At the r²SCAN+rVV10 level, oxygen vacancy near the interface of silicon (001) with SiO2 (1.3 Å into the amorphous SiO2 from interface 1, total charge 0, reaction: Si-Si + HF → Si-F + H-Si) (remark: one path at one site in one model; not checked against measurements) shows an initial-state energy relative to the isolated neutral site and gas-phase HF of -0.21 eV, an energy of the transition state with respect to the neutral site plus free HF of 1.26 eV and a final-state energy relative to the isolated neutral site and gas-phase HF of -1.67 eV.
At the HSE06 level, a regular Si-O bond near the interface of SiO2-covered polar Al0.25Ga0.75N faces (1.6 Å into the amorphous SiO2 from interface 1, the metal face, (0001), of Al0.25Ga0.75N against SiO2, total charge 0, reaction: Si-O + HF → Si-F + H-O) (remark: one path at one site in one model; may include a change elsewhere in the stack; not checked against measurements) shows an initial-state energy relative to the isolated neutral site and gas-phase HF of -0.47 eV, an energy of the transition state with respect to the neutral site plus free HF of 1.12 eV and a final-state energy relative to the isolated neutral site and gas-phase HF of -1.69 eV.